bare, siloxane-bridged (0001) surface of α-quartz SiO₂, reaction MeOH → OMe* + H* (dissociative adsorption), 1.44 nm² cell / r2SCAN+rVV10 (remark: the saddle covers only part of the step; the saddle may be that of another motion) / TS bond length of the new H-O bond 0.98 Å / TS bond length of the new O-Si bond 1.69 Å / TS bond length of the scissile H-O bond 2.16 Å / TS bond length of the scissile O-Si bond 2.00 Å